Calculations on CrRh₂Te₄ (C2/m) with r2SCAN yield a bulk modulus of 64 GPa.
Calculations on C₁₃H₁₁BF₂N₂O (P1̄) with r2SCAN+rVV10 shifted to the HSE06 gap yield a refractive index at long wavelengths of 1.83, an electronic permittivity of 3.33, a refractive index at 589 nm of 1.92, a birefringence at long wavelengths of 0.298, a birefringence at 589 nm of 0.409 and a Abbe number of 9.9.
With r2SCAN, we obtain for CaOSeZn (Cmc2₁) a bulk over shear modulus of 2.04, a longitudinal sound speed of 5.12 km/s, a transverse sound speed of 2.79 km/s, a mean sound speed of 3.11 km/s, a Debye temperature of 347 K and a minimum lattice thermal conductivity of 0.84 W/(m K).
With r2SCAN, we obtain for Sm2(CN2)3 (C2/m) an elastic constant (C46) of -0.1 GPa.
Calculations on KCoH3 (P63/mmc) with r2SCAN yield a volume of 12.3 Å³ per atom.
With r2SCAN shifted to the HSE06 gap, we obtain for Na2Cu(SO4)2·6H2O (P21/c) a refractive index at long wavelengths of 1.47, an electronic permittivity of 2.16, a refractive index at 589 nm of 1.48, a birefringence at long wavelengths of 0.016, a birefringence at 589 nm of 0.016 and a Abbe number of 96.
With r2SCAN, we obtain for FHfN (R3̄m) an energy above hull of 51 meV/atom, a cohesive energy of 6.81 eV/atom, a density of 10.17 g/cm³ and a formation energy with spin-orbit coupling of -2.791 eV/atom.
With r2SCAN shifted to the HSE06 gap, we obtain for BaF₅Pd (P1̄) a refractive index at 589 nm (at 32° from a) of 1.76, a refractive index at 589 nm (at 47° from b) of 1.80 and a refractive index at 589 nm (at 30° from c) of 2.84.
With r2SCAN+U shifted to the HSE06 gap, we obtain for BaEr₂NiO₅ (Immm) a refractive index at 589 nm (along a) of 2.05, a refractive index at 589 nm (along b) of 2.04 and a refractive index at 589 nm (along c) of 2.07.
Calculations on KZn(BH4)3 (R3) with r2SCAN yield a distance to the next valence band of 0.00 eV.
With r2SCAN+rVV10, we obtain for CdHO (C2/m) a mean electron mass of 0.43 electron masses.
Calculations on FeNpO₆Zn (P3̄1c) with r2SCAN+U yield a distance to the next conduction band of its spin of 0.00 eV, a hole mass of 6.1 m_e, a hole density of states mass of 12 m_e, an effective density of valence states at 300 K of 1.1e+21 per cm³ and a distance to the next valence band of its spin of 0.00 eV.
With r2SCAN, we obtain for B₄LuNi (Pbam) a reflectance (450 nm) of 38 %, a reflectance (550 nm) of 38 %, a reflectance (633 nm) of 42 % and a reflectance (650 nm) of 42 %.
With r2SCAN, we obtain for IrO₆Sr₂Zn (I4/m) an electron mass (in the ab plane) of 1.4 m_e and an electron mass (along c) of 23 m_e.
With r2SCAN+U, we obtain for B₄Mn₃O₁₂Y (R3) a magnetisation of 0.71 T.
Calculations on GaOSc₂Zr (P4/mmm) with r2SCAN yield an electrons per atom (filled shells, Ga 4p) of 2.6, a band centre from the Fermi level (filled shells, Ga 4p) of -2.50 eV, an electrons per atom (filled shells, O 2p) of 4.9 and a band centre from the Fermi level (filled shells, O 2p) of -7.35 eV.